Simulation summary

With DFT-r2SCAN, we obtain for a neutral native La interstitial in AlPtLaSi2 (I4mm) (45-atom supercell) a largest shift of a host atom of 2.464 Å.